Computed values

| crystal | space group | system | measured | method | remark | result |
|---|---|---|---|---|---|---|
| ordered Sr₀.₅Ca₀.₅Ag | Pmma | - | - | r2SCAN+D4+SOC | - | density of states within about 0.4 eV of the Fermi level 0.544 states/eV per atom |
| Tl3BO3 | P63/m | Ga substituting for B, 1 in 4 | - | HSE06 | doubtful: it includes the strain energy of another functional's geometry | substitution energy 2.72 eV |
| IrBiSe | P21/c | - | IrBiSe (pyrite type, P213): density = 12.82 g/cm³ (298 K, ordered, X-ray density) | r²SCAN | - | lattice constant a 6.582 Å; lattice constant b 6.345 Å; lattice constant c 6.598 Å; density 11.98 g/cm³; mean distance to the nearest neighbour 2.581 Å; β of the conventional cell 104.9 ° |
| CoPt₂(0 0 1) | I4₁/amd | 5.7 Å thick layer | - | PBEsol+DMFT | - | theoretical band gap 0.00 eV |